Simulation summary

With rev-vdW-DF2, we obtain for aluminum incorporated on the molybdenum sublattice in TiMoS₂Te₂ (P6̄m2, no. 187) (sublattice concentration 1/4) a lattice parameter a of 3.416 angstrom, a c lattice constant of 12.92 angstrom, a ⟨d⟩ from the doped site to its 6 NNs of 2.825 angstrom and an atomic volume change ΔΩ/Ω0 of 0.597 %.
Calculations on neutral interstitial carbon in NaBa₃Ru₂O₉ (P3̄m1, no. 164) (30-atom supercell) with rev-vdW-DF2 yield a density of states within about 0.4 eV of the Fermi energy of 0.501 states/eV per atom.
Calculations on neutral tungsten on the iron site in V₂WFe (Fm3̄m, no. 225) (32-atom supercell) with HSE06 hybrid DFT yield a density of states within about 0.4 eV of the Fermi energy of 0.348 states/eV per atom.
Calculations on the (100) surface plane of zinc telluride (P4₂/mnm, no. 136) (14.8 Å thick film) with DFT (PBEsol) yield a conduction band minimum below the vacuum level of 3.66 eV. As measured, ZnTe (cubic, F-43m) has an electron affinity of 3.53 eV (298 K).
Calculations on phosphorus incorporated on the oxygen sublattice (site 2 of 3) in Sr₂Hf₃O₈ (C2/m, no. 12) (sublattice concentration 1/16) with r2SCAN meta-GGA yield a total spin magnetic moment of the cell of 1 μ_B and a maximum site-projected spin moment of 0.533 μ_B.
With EAM (force field), we obtain for the (001) surface of PdAg2 (I4/mmm) (17.8 Å film) a surface energy σ of 0.88 J/m^2.
With r2SCAN meta-GGA, we obtain for Sr₂Cu₂ZrSe₅ (C2/m, no. 12) a calculated E_LUMO − E_HOMO of 0.156 eV.
Calculations on a neutral missing copper atom (8-fold site) in ZrCu₅ (P6/mmm, no. 191) (36-atom supercell) with TM yield a density of states within about 0.4 eV of the Fermi energy of 0.656 states/eV per atom.
Calculations on Cr₄Ru₈Be₃Sn (Pm3̄m, no. 221) with DFT-LDA yield a calculated band-gap energy of 0.00 eV.
With r2SCAN+rVV10, we obtain for the (001) surface of FeAlGe (P4/nmm) (5.5 Å film) a surface energy σ of 1.68 J/m^2.
Calculations on silver incorporated on the gold sublattice (16-fold site) in Au₆Cu₇ (R3̄m, no. 166) (sublattice concentration 1/24) with OFR2 yield a density of states within about 0.4 eV of the Fermi energy of 0.310 states/eV per atom.
Calculations on a neutral C interstitial in Zr4AlC3 (P63/mmc) (48-atom cell, from the pure elements) with r2SCAN+SOC yield a formation energy of 0.34 eV.
With r2SCAN meta-GGA, we obtain for MnTi₃C₂As₂ (P3m1, no. 156) a density of states within about 0.4 eV of the Fermi energy of 0.423 states/eV per atom, a spin polarization near EF of -11.61 % and a maximum site-projected spin moment of 2.433 μ_B.
Calculations on the (110) surface plane of MgZrNi₂ (Fm3̄m, no. 225) (4.4 Å thick film) with r2SCAN meta-GGA yield an electron work function of 3.69 eV.
Calculations on ordered ZrIn₀.₅Al₀.₁₂₅Ga₀.₃₇₅ (I4/mmm, no. 139) with r2SCAN-L (remark: doubtful: it includes the strain energy of another functional's geometry) yield a formation energy referenced to the P4/mmm phases of Zr₂InAl and Zr₂InGa of 1.871 meV atom⁻¹.
With r2SCAN meta-GGA, we obtain for the (101̄0) surface plane of ScAg₂InO₄ (P3̄m1, no. 164) (8.4 Å thick film) a conduction band minimum below the vacuum level of 4.35 eV.